## tetragonal Cs2CI (space group I-42d, no. 122)
diffusion Monte Carlo on cohesion (with LDA's fixed nodes) results
DMC atomization energy per atom: 3.43 eV/atom

## triclinic WRhYO6 (space group P-1, no. 2)
r2SCAN meta-GGA results
density: 7.11 g/cc
E_hull (compound itself excluded from the hull): 121 meV atom⁻¹
E_coh: 6.15 eV/atom

## BiGaO2 (space group P1)
r²SCAN+rVV10 results
E_f: -1.6 eV/atom

## rhombohedral MoLaN3 (space group R3c, no. 161)
GGA-PBEsol results
E_f: -1.0 eV/atom